threefold-coordinated C atom with one dangling bond and three Si neighbours, near the interface between SiO2 and the polar (0001) and (000-1) faces of 4H-SiC (model no. 4), d = 0.9 Å into 4H-SiC, interface 2: SiO2/C-face 4H-SiC(000-1) | TASK (remark: one site in one model; the same calculation in HSE06 failed its lab check) | ε(0/-1) − E_VBM, 4H-SiC 1.09 eV
interstitial H atom close to the interface between Al2O3 and 4H-SiC(0001), 4.9 Å into the amorphous Al2O3 from interface 1, the Si face, (0001), of 4H-SiC against Al2O3, bonded to 1 O at charge +1, bonded to 2 Al at charge -1 | HISS (remark: one site in one model; a metastable level in HSE06; its depth differs with its charge; the same calculation in HSE06 missed its lab check) | ε(0/-1) − E_VBM, 4H-SiC 0.35 eV